HISS predicts that an O vacancy with added 2 H near the interface of amorphous SiO2 on amorphous InGaZnO4 (model 2) (a-SiO2 side of interface 1, d = 0.4 Å) (remark: one site in one model; includes a wider rearrangement of the stack; the same calculation in HSE06 missed its lab check) has a (+2/0) charge transition level above the a-InGaZnO4 VBM of 3.43 eV.

TASK predicts that a-Al2O3/a-InGaZnO4 interface with a nearby oxygen vacancy (at a depth of 5.1 Å in amorphous InGaZnO4 from interface 2, with 2 In and 2 Zn nearest neighbors) (remark: one site in one model; the glass itself may hold the carrier; includes a wider rearrangement of the stack; not converged with the cell's size; a lower structure may be missing; the same calculation in HSE06 missed its lab check) has a (+2/0) charge transition level above the a-InGaZnO4 VBM of 1.89 eV.